Calculated properties

When Ga₆AlInAs₇Sb (space group Cm) (-1% uniaxial strain along [001]) is calculated with LAK, the mean electron effective mass is 0.09 m_e. When HfO2 (space group Pmn21) (+2.25% shear strain between [100] and [010]) is calculated with LDA, the mean electron effective mass is 1.06 m_e. When K3Nb2S11 (space group C2/c) is calculated with r2SCAN (remark: doubtful: the differences between the cells may be largely numerical noise or rounding), the mean electron effective mass is 4.43 m_e. We ran LAK on Pb₃ZrTi₂O₉ (space group Cm) (remark: doubtful) and found that its mean electron effective mass is 0.99 m_e.